Formula	Symmetry	Functional	DOS near E$_{F}$ (about ±0.2 eV) [states/eV per atom]	Spin polarisation near the Fermi level [%]	Largest local magnetic moment (spin contribution) [μB]
SrCaMn4Ge4	Cmmm	GGA-PBEsol	0.527	-34.27	2.174